Formula & Space group & Method & Hole conductivity effective mass (directional harmonic mean) [m₀] \\
\hline
tetragonal Ti2Pb3O7 & I4/mmm & GGA-PBEsol & 0.441 \\
rhombohedral H2TiWO6 & R3 & GGA-PBE & 1.014 \\